Simulation summary

tetragonal BaSiN2 (I-42d), +0.8% (110) biaxial strain by r2SCAN (remark: without LO-TO splitting) → highest Γ-point phonon frequency 992 cm⁻¹
monoclinic W2V2Si3Ge (Pm) by r2SCAN → atomic volume 14 A^3/atom
Zn4SSe3 (P3m1), at 4.5 GPa by Stillinger-Weber (force field) → min. optical phonon freq. at Γ (imag. as negative) 58.41 cm⁻¹
rhombohedral Cd5S2Se3 (R3m) by PET-OMat-S+D3(BJ) (machine-learned potential) → lattice thermal conductivity (κxx + κyy + κzz)/3 at 300 K 4.912 W/m-K, κL perpendicular to c at 300 K 4.955 W/m-K, average lattice thermal conductivity of the isotopically pure crystal at 300 K 5.023 W/m-K